Computed values

- Pca2₁ HfO2 with 6.25% Ti on the cation sites, one Hf30Ti2O64 quasi-random supercell as a single-domain (001) film, equibiaxial strain of +1%, Voigt axes set with 1 on the long axis and 3 on the polarization vector counted from the fluorite structure: r2SCAN+rVV10 (remark: not checked against measurements) d33,f along the film normal -5.59 pm/V